We ran hybrid DFT (HSE06) on Sb on Si's site in β-Si3N4 (P63/m) (charge +1) (remark: its small supercell probably lowers the symmetry) and found that its on-site force constant of Sb (softest direction) is 35.3 eV/Å², its on-site force constant of Sb (intermediate direction) is 42.1 eV/Å² and its on-site force constant of Sb (stiffest direction) is 46.9 eV/Å².
We ran ωB97M-V//ωB97X-D3(BJ) on gas-phase BH2⁺ production via e⁻ + BH2(CO) → BH2⁺ + CO + 2e⁻ (remark: not checked against measurements) and found that its thermochemical threshold energy at 0 K is 10.44 eV.
When a Si atom (in Cl2HSi; bonded to H and 2 Cl, and to O of the surface) of reacted SiHCl3 (split into Cl2HSi (on O) and Cl (on Mo)) on p(2×1)-O/Mo(110) (0.5 ML, threefold hollow) (at a coverage of 0.89/nm²) is calculated with r2SCAN+rVV10 (remark: other products may be lower), the bond length Si-H is 1.46 Å, the shortest bond length Si-Cl is 2.03 Å, the longest bond length Si-Cl is 2.04 Å, the bond length Si-O (to the surface) is 1.65 Å and the height above the adsorbate-free surface's top heavy atom is 1.9 Å.
When one N2 molecule in non-crystalline Ta2O5 (closest guest–host pair N···O at 2.38 Å, in one cell's bottleneck, bounded by a ring of 6 Ta plus 6 O and centred 1.48 Å from the nearest atom of the glass without the guest) is calculated with PBE0-D3(BJ) on r2SCAN+rVV10 geometries (remark: not checked against measurements; a learned potential made the glass; bonds of the glass change; a lower path may be missing), the barrier to permeation (highest point of the easiest path through the glass, relative to the free gas) is 2.70 eV and the barrier to diffusion (highest point of the easiest path through the glass, relative to the lowest site) is 2.48 eV.
We ran DFT (r2SCAN) on SiGe (F-43m) with In on 0.926% of the Si sites (2.2×10²⁰ cm⁻³) (ordered alloy, periodic array of neutral dopants, at the undoped r2SCAN lattice, no spin-orbit coupling) (remark: the same calculation in HSE06 missed its lab check) and found that its calculated change in the band gap on doping (between the host-like band edges) is -0.047 eV.
When antisite Sc on the Al sublattice in Al2Sc (Fd-3m) is calculated with DFT (r2SCAN), the relaxation volume (192-site supercell) is 12.7 Å³ and the distance from the defect atom to the nearest Al atom is 2.72 Å.
When substitutional N on the O site in amorphous Ga-Zn-O (Ga:Zn = 5:1) (O site, first coordination shell in the undefected structure: 3 Ga at 1.87, 1.93, 1.95 Å) is calculated with DFT (r2SCAN) (remark: a learned potential made the glass; not checked against measurements, and a related check on crystals missed; a single hole may be bound too weakly; one site in one model), the effective correlation energy U is 0.21 eV.
We ran HISS on the H interstitial near the amorphous HfO2/monolayer WSe2 interface (0.3 Å into the monolayer WSe2 from interface 1, bonded to 1 O at charge +1, bonded to 1 Hf at charge -1, Fermi level at the VBM of monolayer WSe2, against H2 molecules) (remark: one site in one model; its depth differs with its charge; not checked against measurements) and found that its formation energy (charge +1) is -0.91 eV and its formation energy (charge -1) is 1.91 eV.